First-principles data

r2SCAN + T-matrix and Boltzmann transport gives a molybdenum atom occupying a silicon lattice site (Mo(Si)) in beta-silicon carbide (q = +2, defect density 1×10²⁰ cm⁻³, without phonon-carrier scattering) (remark: this method missed its lab check on dopants that give free carriers; the defect's scattering is probably a little low; may not be converged in the phonon mesh) a lattice thermal conductivity at 300 K with a boundary scattering length of 20 nm of 28.3 W/m-K, a lattice thermal conductivity at 300 K with a boundary scattering length of 100 nm of 57.7 W/m-K and a lattice thermal conductivity at 300 K with a boundary scattering length of 1000 nm of 92.1 W/m-K.